DFT results

| formula | space group | system | theory | work function Φ [eV] |
|---|---|---|---|---|
| orthorhombic V3SiC | No. 63 | (130) facet, Si termination above V | r2SCAN meta-GGA | 4.6 |